(2×1)-reconstructed Si$_{0.5}$Ge$_{0.5}$(100) surface with each dimer atom capped by a single H, band of the bend of GeH bonded to two Ge and Si (2 modes per cell) at the reacting site before the step Si-H* + Hf(NMe2)4 → Si-Hf(NMe2)3* + HNMe2, 1.2 nm² cell / rev-vdW-DF2 (remark: not checked against measurements; one random arrangement of the alloy) / absolute IR intensity A per cell (E-field perpendicular to the surface) 0.4 km/mol